non-crystalline SiO2 with 4.1 surface OH groups per square nanometer, MoO2Cl2 adsorbed on a full inhibitor layer of pinacolborane (bound by HBpin + H* → BC6H12O2* + H2; 2.8 per nm²), less one molecule per cell,, 1.45 nm² surface unit cell, gas-phase pressure of 10 Pa
functional: transition-state theory on optB88-vdW//r²SCAN+rVV10
remark: not checked against measurements; one patch of a glass that a learned potential made; the slab has a lower form; with estimated vibrations
log10(θ) at adsorption-desorption equilibrium for the intact molecule, 400 °C, reactions ignored: -7.5

amorphous Al2O3 with 7.2 OH per nm², H2 adsorbed on a full inhibitor layer of methanethiol (bound by MeSH + OH* → CH3S* + H2O; 4.5 per nm²), 1.11 nm² cell, gas at 10 Pa
functional: transition-state theory on rev-vdW-DF2//r²SCAN+rVV10
remark: r2SCAN+rVV10 missed its lab check on layers' densities and losses; one patch of a glass that a learned potential made; the slab has a lower form
log10(θ) at adsorption-desorption equilibrium for the intact molecule, 250 °C, reactions ignored: -7.6